Simulation summary

Task: estimate the LDA result for PbSnTl₂Se₃ (Cm).
Answer: E_form -0.37 eV per atom

Q: What does TPSS give for YInAl2N4 (I-4)?
A: The calculated bandgap energy is 1.78 eV.

Q: What does r²SCAN give for SnGe₃O₈ (Cmmm)?
A: The Debye temperature from elastic constants is 696.3 K.

Task: estimate the r²SCAN result for CoTi₂ (I4/mmm) (at 2 GPa).
Answer: magnetic moment per atom 0.18 μB/atom

Q: What does PET-MAD-S 1.6 (machine-learned potential) give for RbCs₂PF₆ (Fm-3m)?
A: The min. optical phonon freq. at Γ (imag. as negative) is -164.5 cm⁻¹.

Q: What does PBEsol give for AgZnGe (F-43m)?
A: The density of states within about 0.2 eV of the Fermi energy is 0.330 states/eV per atom, the average vF is 10.81 10⁵ m/s, the intraband plasma frequency ωp (isotropic average) is 7.566 eV and the orientation-averaged ρλ product is 9.719 10⁻¹⁶ Ω m².

Task: estimate the MACE-MPA-0 (machine-learned potential) result for AuLuO₂ (P6₃/mmc).
Answer: E_form -2.44 eV per atom

Q: What does vdW-DF-C09 give for Ni₅Cr (Cmmm)?
A: The density of states within about 0.2 eV of the Fermi energy is 1.587 states/eV per atom, the spin polarisation of the electronic states near the Fermi level is 30.11 % and the maximum local spin moment is 1.515 Bohr magnetons.

Q: What does r2SCAN+rVV10 give for InZn₅Te (P4/mmm)?
A: The density of states within about 0.2 eV of the Fermi energy is 0.293 states/eV per atom.

Task: estimate the HISS result for La2CoNiO6 (R-3) (+2.4% shear strain between [11-20] and [1-100]) (remark: doubtful: the k-points may have missed a band edge, or a crossing of bands).
Answer: calculated bandgap energy 2.40 eV

Q: What does LDA give for Mn2Mo (Fmmm) (remark: doubtful)?
A: The magnetic moment per atom is 1.14 μB/atom.

Q: What does HSEsol give for LaLiOS (P4/nmm)?
A: The calculated bandgap energy is 4.07 eV.